Crystal, Symmetry, Case, Functional, Remark, Result
II-Ni4Nb2O9, -, -, r2SCAN+U and HSE06, -, electronic dielectric constant 4.83; ionic contribution to the dielectric constant 9.81; index of refraction (n) 2.20; birefringence 0.064; R (below E_g) 0.140; electronic polarizability α_e 21.3 Å³ per formula unit
Ba2ZnS3, Pnma, at 300 K, r2SCAN+rVV10, -, lattice thermal conductivity along the a axis within a single 100 nm grain 1.2 W/m-K; intragrain lattice thermal conductivity along b for a grain size of 100 nm 2.0 W/m-K; κ_L ∥ c (within one 100 nm grain) 1.1 W/m-K
germanium(IV) sulfide, P42/nmc, holes, r2SCAN + spin-orbit coupling, -, thermopower S with 1e+18 carriers/cm³ at 900 K 791 μV K⁻¹; thermopower S with 1e+19 carriers/cm³ at 900 K 594 μV K⁻¹; thermopower S with 1e+20 carriers/cm³ at 900 K 395 μV K⁻¹; thermopower S with 1e+21 carriers/cm³ at 900 K 198 μV K⁻¹
Ba4AgAuO6, Cmcm, temperature: 300 K, DFT-r2SCAN, -, "lattice thermal conductivity κ_L in the a direction 3.2 W/m-K; κ_L,b 2.6 W/m-K; phonon thermal conductivity parallel to c 2.4 W/m-K"
C2H6Ag2N12, C2/c, -, HSE06 + spin-orbit coupling, "The electrons are so heavy that they may hop rather than move in bands, which the calculation assumes", undoped Seebeck coefficient at 900 K 775 μV K⁻¹
AgBi4F13, I-4, -, DFT-r2SCAN, -, C16 2.9 GPa
neodymium oxyhydride, P4/nmm, temperature: 300 K, DFT-r2SCAN, -, lattice contribution to the thermal conductivity 14 W/m-K; isotopically pure lattice thermal conductivity 15 W/m-K; lattice thermal conductivity at a grain size of 100 nm 6.7 W/m-K; lattice heat diffusivity 7.6 mm²/s; isochoric heat capacity per unit volume 1.89 MJ/(m³ K); anharmonic phonon linewidth as a percentage of phonon frequency (weighted by heat capacity) 1.7
Sr2Zn2O2TeS, P3m1, temperature: 300 K, DFT-r2SCAN, -, median phonon MFP for thermal transport 21 nm; median velocity of the phonons responsible for heat conduction 2.1 km/s; median heat-carrier lifetime 11 ps
Ag2ScInO4, P-3m1, -, r2SCAN + spin-orbit coupling, "The undoped crystal's own electrons and holes change the coefficient by 10 μV/K or more up to 10¹⁸ per cm³ at 900 K, and the second set's often at heavier doping and lower temperature too. Those values hang on the gap, and on giving electrons and holes the same relaxation time. r2SCAN usually makes a gap too narrow. HSE06 gives these bands a gap of 2.16 eV", "σ/τ (undoped, 900 K) 0.0064 ×10¹⁸ per Ω m s"
Rb2PtF6, P-3m1, -, DFT-r2SCAN, -, Rb root mean square displacement (1D RMSD) at 298 K 0.134 Å; Pt root mean square displacement (1D RMSD) at 298 K 0.105 Å; F root mean square displacement (1D RMSD) at 298 K 0.144 Å
AgCuFe2O4, P-6m2, temperature: 600 K, r2SCAN+U, -, 50% thermal conductivity accumulation frequency at 100 nm grain size 110 1/cm; 90% thermal conductivity accumulation frequency at 100 nm grain size 262 1/cm
Sr3V2H2O5, Immm, -, DFT-r2SCAN, -, highest phonon frequency ω_max 1804 1/cm; highest longitudinal-optic mode frequency at the Brillouin zone centre 1603 1/cm; mean phonon frequency 421 1/cm; Θ_D from the first moment of the phonon DOS 807 K; largest phonon band gap 585 1/cm; E_ZPE 78.2 meV/atom
SrHfTe3, C2/m, temperature: 300 K, r2SCAN+rVV10, -, "lattice thermal conductivity κ_L in the a direction 2.2 W/m-K; κ_L,b 1.9 W/m-K; phonon thermal conductivity parallel to c 1.3 W/m-K"
Sn3WO6, C2/c, -, r2SCAN+rVV10, -, distance between the nearest tungsten and oxygen atoms 1.75 Å; distance between the nearest tin and oxygen atoms 2.11 Å
Sr2MgAs2, Cmc21, temperature: 600 K, r2SCAN+rVV10, -, third-order force as a percentage of the second-order force for classical thermal displacements 24; four-phonon share of heat-carrying phonon scattering in per cent 9; percentage contribution of tunneling to thermal conductivity 11
BaTm2S4, Pnma, -, r2SCAN+rVV10, -, highest phonon frequency ω_max 337 1/cm; highest longitudinal-optic mode frequency at the Brillouin zone centre 337 1/cm; mean phonon frequency 177 1/cm; Θ_D from the first moment of the phonon DOS 339 K; largest phonon band gap 0 1/cm; E_ZPE 32.9 meV/atom